First-principles data

r2SCAN+rVV10 predicts that Ag single atom on defective free-standing 1H-WS2 monolayer with one missing W atom (at the transition state for passing through) has a deformation energy of the sheet of 0.41 eV. r2SCAN+rVV10 predicts that single Cr atom on S-deficient freestanding monolayer 1T-TiS2, one S atom removed from the top surface (at the transition state for passing through) has a deformation energy of the sheet of 2.70 eV.